crystal & space group & functional & result \\
\hline
orthorhombic intermetallic Mg₂RhIn₂ & Ibam & DFT (r2SCAN) & number of electrons in occupied 4d states per Rh atom 8.7; normalized first moment of the occupied Rh 4d projected density of states about EF -2.35 eV; number of electrons in occupied 5s states per In atom 1.4; normalized first moment of the occupied In 5s projected density of states about EF -5.51 eV; number of electrons in occupied 5p states per In atom 2.5; normalized first moment of the occupied In 5p projected density of states about EF -2.82 eV \\
tetragonal Pd₅SnSb (palladium tin antimonide) & P4/mmm & DFT (r2SCAN) & number of electrons in occupied 4d states per Pd atom 9.4; normalized first moment of the occupied Pd 4d projected density of states about EF -3.34 eV; number of electrons in occupied 5s states per Sn atom 1.4; normalized first moment of the occupied Sn 5s projected density of states about EF -8.17 eV; number of electrons in occupied 5p states per Sn atom 2.5; normalized first moment of the occupied Sn 5p projected density of states about EF -4.35 eV \\
monoclinic Ba₃N₇P₃ & P2/c & DFT (r2SCAN) & number of electrons in occupied 5p states per Ba atom 5.9; occupied Ba 5p band center relative to the valence band maximum -11.98 eV; number of electrons in occupied 3p states per P atom 1.4; occupied P 3p band center relative to the valence band maximum -6.43 eV; number of electrons in occupied 2p states per N atom 4.5; occupied N 2p band center relative to the valence band maximum -2.87 eV \\
monoclinic O₆PdSr₂Te & C2/m & DFT (r2SCAN) & number of electrons in occupied 2p states per O atom 5.1; occupied O 2p band center relative to the valence band maximum -3.06 eV \\
monoclinic AsCu₂NiO₆ & C2/c & r2SCAN+U & number of electrons in occupied 3d states per Cu atom 9.2; occupied Cu 3d band center relative to the valence band maximum -3.26 eV; number of electrons in occupied 3d states per Ni atom 8.1; occupied Ni 3d band center relative to the valence band maximum -3.34 eV; number of electrons in occupied 4s states per As atom 0.7; occupied As 4s band center relative to the valence band maximum -9.44 eV \\
Y2RuPt & P4/mmm & DFT (r2SCAN) & number of electrons in occupied 4d states per Y atom 2.0; normalized first moment of the occupied Y 4d projected density of states about EF -2.50 eV; number of electrons in occupied 4d states per Ru atom 7.5; normalized first moment of the occupied Ru 4d projected density of states about EF -1.64 eV; number of electrons in occupied 5d states per Pt atom 9.0; normalized first moment of the occupied Pt 5d projected density of states about EF -3.65 eV \\
monoclinic Sr₃MoO₆ (strontium molybdenum oxide) & P2₁/c & DFT (r2SCAN) & number of electrons in occupied 4d states per Mo atom 3.3; occupied Mo 4d band center relative to the valence band maximum -3.82 eV; number of electrons in occupied 2p states per O atom 5.1; occupied O 2p band center relative to the valence band maximum -1.65 eV \\
orthorhombic intermetallic Sc₆Ru₅Ag & Immm & DFT (r2SCAN) & number of electrons in occupied 3d states per Sc atom 1.8; normalized first moment of the occupied Sc 3d projected density of states about EF -1.84 eV; number of electrons in occupied 4d states per Ru atom 7.6; normalized first moment of the occupied Ru 4d projected density of states about EF -1.73 eV; number of electrons in occupied 4d states per Ag atom 9.7; normalized first moment of the occupied Ag 4d projected density of states about EF -5.53 eV \\